Simulation summary

trigonal Sr3Al3Si2NbO14 in No. 150 was studied in r²SCAN, where its E_f equals -3.3 eV/atom.